Simulation summary

We ran vdW-DF3-opt1 on ZrIr2Zn [P4/mmm] ((110) in-plane biaxial strain of -0.75%) and found that its average volume per atom is 15.2 Å3/atom.

When LiAuSn [P6_3/mmc] is calculated with r²SCAN, the c-axis resistivity–mean free path product is 10.30 10⁻¹⁶ Ω m².

When Ti4Pt4Pb3Si [Amm2] is calculated with GGA-PBEsol (remark: doubtful), the mean clamped-ion dielectric constant is 22.80, the average κ_L at 300 K is 7.508 W/m·K, the mean κ_lat of the monoisotopic crystal at T = 300 K is 7.546 W/m·K and the direction-averaged n(0) is 4.775.

We ran r²SCAN on CsBaCO3F [P-6m2] and found that its electron effective mass is 0.54 m_e.

We ran WC on Cs3La2ScS6 [Cm] (remark: doubtful) and found that its electron effective mass is 0.68 m_e.

We ran LDA on Rb2AsF5 [I4mm] (on the lattice of Cs2AsF5) and found that its theoretical lowest direct bandgap is 4.883 eV.

When In3Al3PAs5 [P3m1] is calculated with HSE, the theoretical lowest direct bandgap is 1.459 eV and the directionally averaged hole effective mass (harmonic mean) is 0.231 m_e.

When HfTiNb8 [Cmmm] is calculated with r²SCAN, the average volume per atom is 18.3 Å3/atom.